First-principles data

| crystal | space group | system | method | remark | result |
|---|---|---|---|---|---|
| VSi₂ | P6₂22 | (101̄1) cleavage, C40 structure, corrugated cleavage plane with the two sides interlocking by 0.03 Å, Si-terminated on both sides | PBEsol on rescaled r²SCAN geometries | not checked against measurements; may be of another magnetic state; this cut was chosen for its relaxed work, and a flat one may break fewer bonds | rigid W_sep (both faces together, unrelaxed) 5.33 J m-2; peak cohesive stress in unrelaxed cleavage, approximated by the stress at r2SCAN's peak-stress opening 36.2 GPa |
| a-In-Ga-O (cation ratio In:Ga = 1:5) | - | In atom (with a share of the trapped electrons; neighbours O at 2.18, 2.19, 2.19, 2.21 and 2.53 Å; nearest metal In at 2.86 Å; 3.7 Å from the defect) at interstitial H (charge -1; as a hydroxyl; nearest metals Ga at 2.5 Å, Ga at 2.6 Å, Ga at 2.8 Å, Ga at 3.0 Å and Ga at 3.2 Å) | DFT (r2SCAN) | a learned potential made the glass; metals trap two of the electrons, and in HSE06 such forms are almost never as stable as charge +1; includes a lasting rearrangement of the glass | additional s electron count in the atom's sphere compared with its defect-free value 0.07 |
| wurtzite GaN | P6₃mc | Sn replacing Ga adjacent to F in an interstitial position (Sn_Ga–Fᵢ), charge 0, Cs symmetry, local vibrational mode: the 4th highest of 6, mainly a stretch of Sn-F, in a phonon gap | DFT (r2SCAN) | - | fractional contribution of the defect's fluorine atom to the kinetic energy of the mode 0.67; mode kinetic energy fraction on N at 2.29 Å from the defect's F 0.05; mode kinetic energy fraction on N at 2.30 Å from the defect's F 0.04; fraction of the mode's kinetic energy on a Sn atom 2.04 Å from the defect's F atom 0.04; mode kinetic energy fraction on N at 2.35 Å from the defect's F 0.04; mode kinetic energy fraction on N at 2.42 Å from the defect's F 0.03 |
| homogeneous gas reaction in which Ru(CH₂CHCH₂)₂ oxidatively adds N₂H₄ to afford Ru(CH₂CHCH₂)₂(NH₂)₂ | - | - | transition-state theory with Eckart tunneling on PBE0-D3(BJ)//ωB97X-D3(BJ) | the same calculation in ωB97M-V missed its lab check on rates; spin-contaminated; may be far slower at low pressure | log10 of the high-pressure-limit rate constant (cm³ molecule⁻¹ s⁻¹) at 100 °C -17.9; log10 of the high-pressure-limit rate constant (cm³ molecule⁻¹ s⁻¹) at 200 °C -17.3; log10 of the high-pressure-limit rate constant (cm³ molecule⁻¹ s⁻¹) at 300 °C -16.8; log10 of the high-pressure-limit rate constant (cm³ molecule⁻¹ s⁻¹) at 400 °C -16.4 |